Computed values

* C6H8B2O4 [P-1]: DD-PBE0 computed smallest direct gap 5.982 eV